* complex formed by Ti(CH₃)Cl₃ and SiH₃N(CH₃)₂ in the gas phase before they exchange ligands to produce Ti(N(CH₃)₂)Cl₃ and SiH₃CH₃, singlet: ωB97X-D3(BJ) Si-C distance (bond that the reaction forms) 3.55 Å, Si-C Mayer bond order (bond that the reaction forms) 0.00
* ordered Hf₀.₅Zr₀.₅O₂ (space group Pc), W–Ga complex (WHf–GaHf), polar orthorhombic phase, Hf and Zr in alternate (001) planes, charge 0, spin 1/2, about C1 symmetry, nucleus: O with 1 W at 1.94 Å, 1 Hf at 2.22 Å and 1 Zr at 2.22 Å, 1.94 Å from the atom with the most spin: HSE isotropic ¹⁷O hyperfine coupling a 0.16 MHz, axial ¹⁷O hyperfine coupling b (A∥ = a + 2b) -9.08 MHz, quadrupole coupling eQVzz/h of ¹⁷O 3.82 MHz, field-gradient asymmetry η 0.27, net spin on the atom (in its Voronoi cell) 0.061 electrons, net p spin on the atom (in its PAW sphere) 0.025 electrons
* clean (001) face of TiSi₂ in the C54 structure, surface Ti atom (bonded to 8 Si, and to N of the adsorbate; 0.1 Å above the adsorbate-free surface's top heavy atom) beside intact adsorbed MeNH2, coverage 0.64 per nm²: r2SCAN+rVV10 (remark: the thin slab distorts; the surface is metastable, as it has a lower form) shortest bond length Ti-Si 2.58 Å, longest bond length Ti-Si 2.92 Å, bond length Ti-N (to the adsorbate) 2.24 Å
* organosilicate glass (SiCOH) with CH3/Si = 1 (Si₂₂C₂₂O₃₃H₆₆ model), one Cl2 molecule, at one cell's bottleneck, centred 1.09 Å from the nearest atom of the undisturbed glass, closest contact Cl to H 2.66 Å, at the transition state: r2SCAN+rVV10 (remark: the glass is a bond-switching model; for the intact gas, which may also react with the glass; a lower path may be missing) harmonic wavenumber of the guest with the glass held still (highest mode) 560 cm-1, harmonic wavenumber of the guest with the glass held still (2nd highest mode) 170 cm-1, harmonic wavenumber of the guest with the glass held still (3rd highest mode) 120 cm-1, harmonic wavenumber of the guest with the glass held still (4th highest mode) 100 cm-1, harmonic wavenumber of the guest with the glass held still (5th highest mode) 90 cm-1
* (CH₃)₂NNH₂* dissociation to CH₃N(CH₂)NH₂* + H* on F/Mo(110) with 10.7 F atoms/nm², 1.12 nm² cell: harmonic transition-state theory on rev-vdW-DF2 (remark: this method missed its lab check on clean surfaces' barriers; the layer has a lower arrangement that the search missed; the barrier may be too high, as the path starts above the reactants' lowest state; the layer rearranges into a higher form than its reference, and a lower one may exist; any barrier to entering the layer is left out; may be too fast, as any rise to the separated fragments isn't counted) log10 of the reaction probability per collision from the gas (300 °C, if the layer doesn't block it) 0.0
* cubic Y2O3 (space group Ia-3), Cl on O's site, charge -1, spin 1, about C1 symmetry, nucleus: Y with 6 O at 2.27 to 2.33 Å, 3.62 Å from the atom with the most spin: DD-PBE0 on HSE06 geometries net spin on the atom (in its Voronoi cell) 0.110 electrons
* 2H-MoSe₂, Er replacing Mo (ErMo): r2SCAN+rVV10 with HSE06 band edges (remark: the carriers may be the host's own; this method missed its lab check; 4f levels left out) transition level above valence band (0/-1) 0.34 eV, transition level below conduction band (0/-1) 1.06 eV, transition level above valence band (-1/-2) 0.77 eV, transition level below conduction band (-1/-2) 0.62 eV
* SiH2Cl adsorbed on Co/Si-terminated CoSi(100) precovered with 13.7 Si per nm², 1.17 nm² cell: RPBE//rev-vdW-DF2 (remark: the same calculation in rev-vdW-DF2 missed its lab check on clean surfaces) formation energy (against SiH4(g), HCl(g) and H2(g)) -1.25 eV, change in adsorption energy from the clean surface (positive if weaker) 0.14 eV
* bond scission step Al(CH₃)₂Cl* → Al(CH₃)₂* + Cl* on the Al/Ir-terminated (110) facet of IrAl decorated with Al adatoms at 3.9 nm⁻², 1.02 nm² cell: harmonic transition-state theory on RPBE//rev-vdW-DF2 (remark: may be too fast, as any rise to the separated fragments isn't counted) log10 of the reaction probability per collision from the gas (300 °C) 0.0
* wurtzite AlN (space group P6₃mc), Y–Ca complex (YAl–CaAl), charge +1, spin 1, about Cs symmetry, nucleus: Al with 4 N at 1.86 to 1.90 Å, 1.9 Å from the atom with the most spin, mean of 2 alike: HSE quadrupole coupling eQVzz/h of ²⁷Al 6.62 MHz, field-gradient asymmetry η 0.49, net spin on the atom (in its Voronoi cell) -0.004 electrons, net s spin on the atom (in its PAW sphere) -0.003 electrons, net p spin on the atom (in its PAW sphere) -0.006 electrons, net d spin on the atom (in its PAW sphere) 0.003 electrons
* single Ti impurity atom in glassy SiOₓ with x = 1.5, charge +2, Fermi level at mid-gap, mean over cells' lowest sites: r²SCAN (remark: not checked against measurements; the glass is a bond-switching model; the glass settled further in some cells) solution energy (against bulk Ti) 2.63 eV, solution energy (against a free Ti atom) -2.01 eV
* bare tetragonal SrTiO3(001), TiO2-ended, ordered monolayer of the phosphonic acid C8H19O3P (R-PO(OH)2 → RPO3H* + H*, R = octyl, H* on a surface anion): BEEF-vdW on rev-vdW-DF2 geometries (remark: not checked against measurements; a small difference, which magnifies errors) reaction energy per added molecule (on going from 2.20 to 3.30 per nm², negative if favourable) -3.2 eV